First-principles data

Q: What does r²SCAN+rVV10 give for VPbRbS₄ in P2₁/m?
A: The computed smallest valence-to-conduction band separation at the same k-point is 1.79 eV and the computed energy gap including spin-orbit interaction is 1.70 eV.

Q: What does HSE06 give for SnHfBr₆ in P3̄1c?
A: The computed smallest valence-to-conduction band separation at the same k-point is 3.48 eV, the computed energy gap including spin-orbit interaction is 3.34 eV and the computed lowest direct energy gap with spin–orbit effects is 3.37 eV.

Q: What does HSE06 give for PdK₂RbF₅ in P4/mbm?
A: The computed smallest valence-to-conduction band separation at the same k-point is 4.70 eV, the computed energy gap including spin-orbit interaction is 4.62 eV and the computed lowest direct energy gap with spin–orbit effects is 4.62 eV.

Q: What does HSE06 give for PdMn₂Tl₃Cl₉ in P3̄m1?
A: The computed smallest valence-to-conduction band separation at the same k-point is 2.27 eV.

Q: What does HSE06 give for NaCeC₂O₆ in Pmc2₁?
A: The computed smallest valence-to-conduction band separation at the same k-point is 4.68 eV.

Task: estimate the HSE06 result for BaMgSi in Pnma.
Answer: computed smallest valence-to-conduction band separation at the same k-point 0.36 eV, computed energy gap including spin-orbit interaction 0.35 eV and computed lowest direct energy gap with spin–orbit effects 0.35 eV

Task: estimate the HSE06 result for KHS2O7 in P21/c.
Answer: computed smallest valence-to-conduction band separation at the same k-point 7.60 eV and computed energy gap including spin-orbit interaction 7.58 eV

Q: What does HSE06 give for MgCaGeO₄ olivine?
A: The computed smallest valence-to-conduction band separation at the same k-point is 5.56 eV and the computed energy gap including spin-orbit interaction is 5.56 eV.

Task: estimate the HSE06 result for PrKGeS₄ in P2₁ (remark: 4f levels left out).
Answer: computed smallest valence-to-conduction band separation at the same k-point 3.46 eV

Q: What does HSE06 give for Na₃Dy₂B₃O₉ in Amm2 (remark: 4f levels left out)?
A: The computed smallest valence-to-conduction band separation at the same k-point is 5.64 eV.

Q: What does HSE06 give for ZrEr₂Rb₂S₆ in C2/m (remark: 4f levels left out)?
A: The computed smallest valence-to-conduction band separation at the same k-point is 3.16 eV.

Q: What does HSE06 give for bismuth arsenate (BiAsO₄) in Cmcm?
A: The computed smallest valence-to-conduction band separation at the same k-point is 4.98 eV, the computed energy gap including spin-orbit interaction is 4.23 eV and the computed lowest direct energy gap with spin–orbit effects is 4.33 eV.

Q: What does HSE06 give for HgCs₂GeCl₆ in Fm3̄m?
A: The computed smallest valence-to-conduction band separation at the same k-point is 2.27 eV, the computed energy gap including spin-orbit interaction is 1.25 eV and the computed lowest direct energy gap with spin–orbit effects is 2.27 eV.

Q: What does HSE06 give for monoclinic lanthanum oxyorthosilicate?
A: The computed smallest valence-to-conduction band separation at the same k-point is 6.30 eV and the computed energy gap including spin-orbit interaction is 6.22 eV.
Experimentally, it has an optical gap of 4.94 eV (undoped, indirect Tauc plot, diffuse reflectance).

Task: estimate the HSE06 result for ZnCu₃Ba₂F₁₄ in C2/c.
Answer: computed smallest valence-to-conduction band separation at the same k-point 2.03 eV

Task: estimate the r²SCAN+rVV10 result for C₃H₇N₃O₃S in P2₁/c.
Answer: computed smallest valence-to-conduction band separation at the same k-point 5.06 eV

Q: What does r2SCAN give for Nd₂V₂O₄(SeO₃)₄·H₂O in C2/c (remark: 4f levels left out)?
A: The computed smallest valence-to-conduction band separation at the same k-point is 2.25 eV.

Task: estimate the HSE06 result for NaLa2AlS5 in Cmc21.
Answer: computed smallest valence-to-conduction band separation at the same k-point 2.31 eV and computed energy gap including spin-orbit interaction 2.19 eV

Q: What does HSE06 give for Ag₂BaGeSe₂S₂ in Fmm2?
A: The computed smallest valence-to-conduction band separation at the same k-point is 1.69 eV and the computed energy gap including spin-orbit interaction is 1.24 eV.

Task: estimate the HSE06 result for CeSe₂Br₂ in C2/m.
Answer: computed smallest valence-to-conduction band separation at the same k-point 1.48 eV and computed energy gap including spin-orbit interaction 1.35 eV

Task: estimate the HSE06 result for ThAlRbS₄ in P2₁/m.
Answer: computed smallest valence-to-conduction band separation at the same k-point 3.36 eV, computed energy gap including spin-orbit interaction 3.11 eV and computed lowest direct energy gap with spin–orbit effects 3.36 eV

Q: What does HSE06 give for AlGaAg₂Se₄ in I4̄?
A: The computed smallest valence-to-conduction band separation at the same k-point is 1.88 eV and the computed energy gap including spin-orbit interaction is 1.84 eV.

Task: estimate the HSE06 result for Rb2GeS3 in C2/m.
Answer: computed smallest valence-to-conduction band separation at the same k-point 3.48 eV and computed energy gap including spin-orbit interaction 3.39 eV

Task: estimate the HSE06 result for Zn₄CdSe₄S in Imm2.
Answer: computed smallest valence-to-conduction band separation at the same k-point 2.30 eV and computed energy gap including spin-orbit interaction 2.21 eV

Q: What does HSE06 give for sodium plumbate (Na₂PbO₃) in C2/m?
A: The computed smallest valence-to-conduction band separation at the same k-point is 2.68 eV, the computed energy gap including spin-orbit interaction is 2.59 eV and the computed lowest direct energy gap with spin–orbit effects is 2.68 eV.

Q: What does HSE06 give for C₁₃H₁₁N₃O in P1̄?
A: The computed smallest valence-to-conduction band separation at the same k-point is 3.69 eV and the computed energy gap including spin-orbit interaction is 3.57 eV.

Task: estimate the r²SCAN+rVV10 result for C₁₃H₈N₄S₄ in C2/c.
Answer: computed smallest valence-to-conduction band separation at the same k-point 2.52 eV

Q: What does HSE06 give for K₂NHS₂O₇ in P2₁/c?
A: The computed smallest valence-to-conduction band separation at the same k-point is 7.35 eV and the computed energy gap including spin-orbit interaction is 7.35 eV.

Q: What does HSE06 give for PaK₂Br₆ in P2₁/c?
A: The computed smallest valence-to-conduction band separation at the same k-point is 3.35 eV.

Task: estimate the HSE06 result for Na₂CaMnAl₂P₂O₁₀H₂F₄ in P1̄.
Answer: computed smallest valence-to-conduction band separation at the same k-point 6.09 eV

Task: estimate the HSE06 result for Tb2O2Se in P-3m1 (remark: 4f levels left out).
Answer: computed smallest valence-to-conduction band separation at the same k-point 3.38 eV

Q: What does HSE06 give for LiTeO₂Cl in P2₁/m?
A: The computed smallest valence-to-conduction band separation at the same k-point is 4.21 eV, the computed energy gap including spin-orbit interaction is 3.81 eV and the computed lowest direct energy gap with spin–orbit effects is 4.16 eV.